Calculated properties

Sc3ZrSn2 in P-4m2 / vdW-DF-C09 / density of states within about 0.4 eV of the Fermi energy: 0.873 states/eV per atom
Mn₂GeI₆ in P3̄1m, no. 162, two-dimensional (2D) nanosheet, 2-layer / HSEsol (remark: not the ground state) / electron affinity: 2.96 eV
Pb₇SSe₄Te₂ in C2/m, no. 12 / r²SCAN / theoretical maximum bandgap in the neighbourhood of the Fermi energy: 0.771 eV / theoretical E_gap (HOMO-LUMO): 0.771 eV
Zn₂AuBaGe in I4mm, no. 107, Ag substituting for Au, 1-in-5 replacement / r²SCAN / a-axis length: 4.446 angstrom / lattice parameter c: 11.16 angstrom / average of the 5 shortest interatomic distances from the doping site: 2.704 angstrom / lattice volume change on a per-atom basis: 0.226 %